Calculated properties

Formula & Symmetry & Functional & Lattice constant a [Å] & Lattice constant b [Å] & Lattice constant c [Å] & Density [g/cm³] & Mean distance to the nearest neighbour [Å] & Mean distance from W to its 8 nearest neighbours [Å] \\
\hline
TiVWCo & Imm2 & r2SCAN & 4.256 & 4.256 & 6.019 & 10.40 & 2.606 & 2.606 \\